First-principles data

| Crystal | Space group | System | Theory | Remark | Result |
|---|---|---|---|---|---|
| clean Cu(111) | - | surface Cu atom (bonded to H and 9 Cu; level with the adsorbate-free surface's top heavy atom; one of 3 alike) beside the adsorbed product of the step NMe2* → MeN=CH2* + H* (earlier: NMe2 is adsorbed alone), coverage 1.14 per nm² | r²SCAN on r²SCAN+rVV10 geometries | the product may have lower forms | Bader charge of Cu (ground state) 0.06 e; Bader charge of Cu (with the core hole, counting its charge) 0.55 e; range of the initial-state Cu 2p3/2 shifts over the like atoms (highest less lowest) 0.06 eV |
| YCoSi2 | Cmcm | - | HSE06 | not checked against measurements | ballistic conductance per area (across the (111) plane) 0.680 ×10¹⁵ S/m²; ballistic conductance per area (mean over all planes) 0.583 ×10¹⁵ S/m² |
| gaseous SeH(OSiMe3) | - | name: hydrido(trimethylsiloxo)selenium | ωB97X-D3(BJ) | - | Hirshfeld charge on the Se atom 0.11 e; Hirshfeld charge on the lone H on the central Se 0.04 e; Hirshfeld charge on the trimethylsiloxo ligand -0.14 e |
| wurtzite GaN | P63mc | Mg on Ga's site next to interstitial F, charge -1, spin 1/2, about Cs symmetry, nucleus: Mg with 1 F at 1.85 Å and 3 N at 2.00 to 2.04 Å, part of the defect, 2.88 Å from the atom with the most spin | HSE06 | the isotropic part lacks core polarization | principal ²⁵Mg hyperfine value (smallest in size) 0.90 MHz; principal ²⁵Mg hyperfine value (middle in size) 1.50 MHz; principal ²⁵Mg hyperfine value (largest in size) 1.54 MHz |
| TiSi | Pnma | randomly placed Si vacancies, 3.1 per 100 lattice sites, or 6% of the Si sites, begun with parallel moments | PBEsol | relaxed without spin | density of states at the Fermi level 0.56 states/(eV atom) |
| F at the (20-21)[1-210] symmetric tilt grain boundary in hcp Ru | - | one solute atom per 0.72 nm² | RPBE | only its sign in r2SCAN was checked against measurements | Rice-Wang change in the work of separation per solute atom (negative if embrittling) (solute at its most stable site on either fracture surface) -3.76 eV |
| TaH2(CH3)Cl2···BH2CH3 product complex formed by gas-phase ligand exchange between TaH(CH3)2Cl2 and BH3 | - | singlet | ωB97X-D3(BJ) | - | entropy at 298 K and 1 bar relative to the separated reactants -168.3 J/(mol K); Ta-B distance (additional bond between the two reactants) 2.25 Å; Ta-B Mayer bond order (additional bond between the two reactants) 0.61; Ta-H distance (shorter additional bond between the two reactants) 1.95 Å; Ta-H Mayer bond order (shorter additional bond between the two reactants) 0.40; Ta-H distance (longer additional bond between the two reactants) 2.20 Å |
| InAlP2 (P-4m2) containing 1.4×10²¹ Mg atoms/cm³ in place of 12.5% of the In atoms | - | ordered alloy, periodic array of neutral dopants, at the undoped r2SCAN lattice, no spin-orbit coupling | TASK on r²SCAN geometries | the same calculation in HSE06 missed its lab check | optical effective mass (undoped host with as many holes in rigid bands) 0.676 m_e; unscreened plasma energy (undoped host with as many holes in rigid bands) 1.67 eV |